Q: What does PBEsol give for rhombohedral lanthanum aluminum oxide?
A: The highest zone-centre vibration of the computed cell is 754.9 cm⁻¹.

Q: What does PBE give for Pb₄SnSe₅ (100) (space group I4/mmm) (4.3 Å film) (remark: doubtful: it includes the strain energy of another functional's geometry)?
A: The surface energy is 0.18 J/m2.

Q: What does HSE06@PBE give for sinoite (disilicon dinitride oxide)?
A: The calculated widest gap near the Fermi level is 6.510 eV and the calculated gap between filled and empty levels is 6.510 eV.

Q: What does MACE-MPA-0 (machine-learned potential) give for Sc₄MgZnO₈ (space group F-43m)?
A: The energy of formation is -3.24 eV/atom.

Q: What does PBE0 give for Ca on the K site (12-fold site) in K₃NbO₈ (space group I-42m) (16.7% Ca)?
A: The calculated widest gap near the Fermi level is 3.525 eV, the calculated gap between filled and empty levels is 0.000 eV, the net spin moment of the cell is 1 μB and the largest spin moment on one atom is 0.458 μB.

Task: estimate the SevenNet-0 (machine-learned potential) result for aluminium arsenide (110) (10.1 Å film).
Answer: surface energy 0.59 J/m2

Q: What does LDA (VWN) give for an atomically thin sheet of TiSnSSe₃ (space group Pm) (2 layers)?
A: The density of states within about 0.2 eV of the Fermi level is 0.221 states/eV per atom.

Task: estimate the HSE06 result for Hf₂ZrTiO₈ (space group P-42m) (remark: doubtful: it includes the strain energy of another functional's geometry).
Answer: energy of mixing from HfZrO4 and HfTiO4 in the Pban structure -9.220 meV/atom

Task: estimate the PBEsol result for vanadium on the Zr site in ordered Zr₀.₅Ti₀.₅O₂ (space group P2/c) (1 in 6) (remark: doubtful).
Answer: largest spin moment on one atom 0.649 μB

Task: estimate the SevenNet-0 (machine-learned potential) result for MnFe6 (space group C2/m) (remark: without LO-TO splitting).
Answer: top optical phonon 251 cm-1

Task: estimate the PBE result for L12 Pd₃Fe (111) (4.5 Å film) (remark: doubtful).
Answer: density of states within about 0.2 eV of the Fermi level 1.055 states/eV per atom

Task: estimate the PET-MAD-S 1.6 (machine-learned potential) result for chalcostibite copper antimony disulphide (100) (12.0 Å film).
Answer: surface energy 0.46 J/m2

Task: estimate the rVV10 result for ordered Sc₂Se₀.₅Te₂.₅ (space group Cm).
Answer: mean spacing of the layers 10.10 Å

Task: estimate the PBEsol result for a (110) film of Cu (about 9 Å thick, with Au for the outermost Cu).
Answer: calculated band gap 0.00 eV

Q: What does PBEsol give for a neutral vacancy on the C sublattice in Zr₂CN (space group Pmmm) (under +3% of biaxial strain in the (100) plane ({110} on the underlying cubic axes), 32-atom cell, from the pure elements)?
A: The defect formation energy is 1.13 eV.

Q: What does PBEsol give for NiCuAl₂ (110) (space group P4/mmm) (4.1 Å film)?
A: The work function is 4.76 eV.

Task: estimate the RPBE result for MoW2O9 (space group P-3m1) (remark: doubtful: the gap is so narrow that the bands may be inverted).
Answer: hole mass (harmonic mean over directions) 1.656 m_e

Q: What does vdW-DF-cx give for AgPS₃ (110) (space group C2/m) (5.7 Å film)?
A: The electron affinity is 3.96 eV.

Q: What does r2SCAN give for a neutral C vacancy in Al2CO (space group P-6m2) (32-atom cell, from the pure elements)?
A: The defect formation energy is 5.13 eV.

Task: estimate the PBEsol result for YSc₂N₃ (110) (space group I4/mmm) (4.6 Å film).
Answer: ionization energy 2.96 eV

Task: estimate the PBE result for KRbNiO₂ (space group Cmcm).
Answer: bulk modulus 25 GPa

Task: estimate the r2SCAN result for AlBNP (11-20) (space group P3m1) (6.3 Å film).
Answer: ionization energy 5.43 eV

Q: What does PBE+D3(BJ) give for an atomically thin sheet of In₅GaSe₆ (space group Cm) (1 layer)?
A: The cleavage energy is 0.30 J/m2.

Task: estimate the PBE result for NbTa₂O₆ (10-10) (space group P-3m1) (6.3 Å film).
Answer: mean distance to the nearest neighbour 1.957 Å, distance between the film's outermost nuclei 5.675 Å and shortest distance between two atoms 1.827 Å

Task: estimate the r2SCAN result for an atomically thin sheet of In₂Sb₄Se₆Te₃.
Answer: electron affinity 5.13 eV

Task: estimate the r2SCAN result for the (100) surface of monoclinic CoGe (space group C2/m) (5.6 Å film).
Answer: density of states within about 0.2 eV of the Fermi level 0.706 states/eV per atom

Task: estimate the PET-MAD-S 1.6 (machine-learned potential) result for the (010) surface of SnSi3CGe3 (space group Cm) (7.7 Å film).
Answer: surface energy 1.24 J/m2

Q: What does MACE-MPA-0+D3(BJ) (machine-learned potential) give for zinc-blende hafnium monocarbide?
A: The volume is 15.7 Å³/atom.

Q: What does r2SCAN give for a neutral vacancy on the Ga sublattice (site 1 of 4) in BGSe (space group Pc) (24-atom cell)?
A: The mean outward shift of the defect site's first shell of neighbours is -0.320 Å and the largest shift of a host atom is 0.884 Å.

Task: estimate the r2SCAN result for Al on the Cu site (site 1 of 5) in MgCu₅S₆ (space group Cm) (6.67% Al).
Answer: density of states within about 0.4 eV of the Fermi level 0.700 states/eV per atom

Q: What does SevenNet-l3i5 (machine-learned potential) give for a neutral vacancy on the Mo sublattice (site 2 of 3) in ordered W₀.₂₅Mo₀.₇₅Te₂ (space group Pmm2) (24-atom cell, from the pure elements) (remark: doubtful: it includes the strain energy of another functional's geometry)?
A: The defect formation energy is 1.81 eV.

Q: What does PBEsol give for Hf₂ZrSnSi₄O₁₆ (space group P-4m2)?
A: The mean electron mass is 0.60 m_e.